Within LAK on r2SCAN geometries, a Ga atom (bonded to 4 O; 3.67 Å from the defect) at interstitial H (charge +1; as a hydroxyl; nearest metals In at 2.5 Å, In at 2.7 Å, In at 2.7 Å, Zn at 2.7 Å and Ga at 2.7 Å) in melt-quenched amorphous InGaZnO4 (quench rate 3 K/ps) (remark: such values missed their lab check; a learned potential made the glass) is found to have a quadrupole interaction constant C_Q of the ⁷¹Ga nucleus of 26.9 MHz.

Within LAK on r2SCAN geometries, a Ga atom (neighbours O at 1.83, 1.85 and 1.89 Å; H at 1.61 Å; nearest metal Ga at 2.98 Å; 1.61 Å from the defect) at an O vacancy holding one H (charge +1; as H on metal; the missing O was bonded to 1 In, 2 Ga and 1 Zn; nearest metals Ga at 1.8 Å, In at 2.0 Å, Ga at 2.5 Å, Zn at 2.6 Å and Ga at 3.7 Å) in amorphous In-Ga-Zn oxide (In:Ga:Zn = 1:2:1) (remark: such values missed their lab check; a learned potential made the glass) is found to have a quadrupole interaction constant C_Q of the ⁷¹Ga nucleus of 16.6 MHz and an EFG tensor asymmetry of 0.15.

Within DFT-r2SCAN, a Ga atom (bonded to 5 O; 3.00 Å from the defect) at interstitial H (charge -1; as H on metal; nearest metals Ga at 1.5 Å, Ga at 2.3 Å, Ga at 3.0 Å, Ga at 3.4 Å and Ga at 3.5 Å) in amorphous-phase Ga2O3 (remark: such values missed their lab check; a learned potential made the glass; usually not the lowest form at this charge; includes a lasting rearrangement of the glass) is found to have a quadrupole interaction constant C_Q of the ⁷¹Ga nucleus of 5.7 MHz and an EFG tensor asymmetry of 0.35.

Within DFT-r2SCAN, a Ga atom (bonded to 4 O at 1.80 to 1.87 Å) (the higher in coupling of 2 such) in amorphous 1:3:2 indium-gallium-zinc oxide (non-defective cell, melt-quench realization 7) (remark: such values missed their lab check; a learned potential made the glass) is found to have a quadrupole interaction constant C_Q of the ⁷¹Ga nucleus of 17.1 MHz and an EFG tensor asymmetry of 0.72.